Simulation summary

Within hybrid DFT (HSE06), BeLi₆ON₂ (space group R-3m) is found to have a magnetic moment per atom of 0.00 μ_B/atom.
Within DFT (r2SCAN), SrMgMn2Ge2 (space group P4/nmm) is found to have a density of 4.64 g/cm3, a formation energy ΔEcp relative to the most competing phases of 59 meV per atom and an energy of cohesion of 3.35 eV per atom.